Simulation summary

Calculations on hexagonal TiWSi (P-62m) with LDA (remark: doubtful: it includes the strain energy of another functional's geometry) yield a ΔEf of -0.52 eV/atom.
With LDA, we obtain for trigonal Sn3SSe5 (P3m1) (remark: doubtful: it includes the strain energy of another functional's geometry) a ΔEf of -0.35 eV/atom.